Calculated properties

crystal  system  theory  remark  result
O vacancy plus N close to the interface between amorphous SiO₂ and β-phase Ga₂O₃(2̄01)  depth 1.0 Å in β-Ga₂O₃ (from interface 1)  HSE06  one site in one model; a metastable level; this method missed its lab check  transition level above valence band of β-Ga2O3 (0/-1) 1.65 eV
O vacancy plus S close to the interface between amorphous Al₂O₃ and β-phase Ga₂O₃(2̄01)  1.1 angstroms inside the Al₂O₃ (amorphous) from interface 1  r²SCAN  one site in one model; a metastable level in HSE06; includes a wider rearrangement of the stack; the same calculation in HSE06 missed its lab check  transition level above valence band of β-Ga2O3 (+2/+1) 1.40 eV